Computed values

Crystal & Symmetry & Method & R(450 nm) [%] & R(550 nm) [%] & R(633 nm) [%] & R(650 nm) [%] \\
\hline
Zr$_8$C$_3$Sb$_2$N$_3$ & P$\bar{3}$m1, no. 164 & DFT (r2SCAN) & 44 & 57 & 62 & 62 \\
WMo6 & I4/mmm & DFT (r2SCAN) & 60 & 58 & 59 & 59 \\
Y$_3$Pt$_4$Al$_2$ & C2/m, no. 12 & DFT (r2SCAN) & 44 & 45 & 56 & 57 \\
TaNi$_6$Al & P6$_3$/mmc, no. 194 & DFT (r2SCAN) & 61 & 61 & 61 & 61 \\